Computed values

Q: What does transition-state theory on rev-vdW-DF2//r²SCAN+rVV10 (no better than guessing on published processes) give for the initial uptake of TaCl5 after the inhibitor aniline (100 Pa; a full layer wherever it stays) on bare Ru(0001) versus amorphous SiO2 with 4.1 OH per nm² (precursor at 10 Pa) (remark: this method missed its lab check on sticking probabilities; first steps on ideal surfaces, not a film's selectivity; one patch of a glass that a learned potential made; the limits are for a further step that takes 1 s or no time; the slab has a lower form; this approach missed its lab check on selectivity; uptake on Ru(0001) may be too high)?
A: The lower limit of the common logarithm of the Ru(0001)-to-SiO2 uptake-rate ratio at 550 °C is -2.2 and the upper estimate of log10 of the uptake rate on Ru(0001) relative to SiO2 at 550 °C is 1.0.